Formula & Symmetry & Case & Method & Remark & Substitution energy [eV] \\
\hline
LaPtPdIn & P-6m2, hexagonal & Au_Pt, 1 in 8 & HSE06 & - & 0.67 \\
Ba2TlNbO6 & I4/m, tetragonal & Mg_Tl, 1 in 4 & r2SCAN & - & -2.99 \\
Y5Si3 & P63/mcm, hexagonal & Ag_Y (8-fold site), 1 in 30 & HSE06 & - & 1.57 \\
BeZn3Te4 & P-43m & Ga substituting for Zn, 1 in 12 & HSE06 & doubtful: it includes the strain energy of another functional's geometry & 1.64 \\
V4HfTiO10 & Amm2 & S substituting for O (next to 1 Hf and 2 V), 1 in 30 & HSE06 & - & 3.92 \\
Nb7Mo & I4/mmm, tetragonal & Re_Mo, 1 in 4 & PET-OMAD-S (machine-learned potential) & - & -0.48 \\
cubic hafnium(IV) nitride & - & Ba_Hf, 1 in 12 & PBEsol & - & 6.28 \\
TaNb3As2P2 & C2, monoclinic & S_As (site 2 of 2), 1 in 8 & r2SCAN & - & -0.82 \\
SrIr2P2 & P32, trigonal & Ni_Ir (site 2 of 2), 1 in 18 & PBEsol & - & 0.52 \\
SnSi2Ge3 & P-4m2, tetragonal & Sb_Ge (site 2 of 4), 1 in 12 & r2SCAN & - & 0.97 \\
Sr2Ir3AgGa4 & C222 & Si substituting for Ga (site 3 of 3), 1 in 12 & r2SCAN & - & -0.42 \\
Nb2O2F3 & C2/c, monoclinic & S_O, 1 in 8 & HSE06 & - & 3.43 \\
Co2Al5 & P63/mmc, hexagonal & Mn_Co (6-fold site), 1 in 8 & PBEsol & - & 1.69 \\
Ti2AgAl3 & R-3m, rhombohedral & Hg_Al, 1 in 12 & PBEsol & - & 0.90 \\
Cu2ZnSnSe4 & I-42m & Ir substituting for Sn, 1 in 4 & SCAN+rVV10 & doubtful: it includes the strain energy of another functional's geometry & 2.12 \\
V4AgTe8 & I-4m2, tetragonal & I_Te (4-fold site), 1 in 16 & PET-OMat-S (machine-learned potential) & - & -0.10 \\
ordered Cu2Te0.5Se2.5 & Pmmn, orthorhombic & S_Se (next to 4 Cu), 1 in 20 & PBEsol & - & -0.25 \\
ScNi2Ge3 & Fmmm, orthorhombic & Co_Ni (5-fold site), 1 in 8 & BEEF-vdW & doubtful: it includes the strain energy of another functional's geometry & 0.22 \\
ordered In0.75Ga0.25As & Amm2, orthorhombic & Cd_In (site 2 of 4), 1 in 12 & r2SCAN+rVV10 & - & 0.93 \\
Pt7In & Fm-3m, cubic & Ag_In, 1 in 4 & r2SCAN & doubtful & 1.33 \\
L12 TiAl3 & Pm-3m & V substituting for Ti, 1 in 8 & r2SCAN & - & 0.98 \\
Hf2Ti3Al2C3 & R3m, rhombohedral & N_C (next to 6 Hf), 1 in 12 & r2SCAN+SOC & doubtful: it includes the strain energy of another functional's geometry & -1.97 \\
Sr3ScIn12 & P4/mmm & Cd substituting for In (site 3 of 5), 1 in 24 & HSE06 & doubtful: it includes the strain energy of another functional's geometry & 0.11 \\
Zr2TiGeO8 & C222 & Hf substituting for Ti, 1 in 4 & r2SCAN & doubtful & -1.35 \\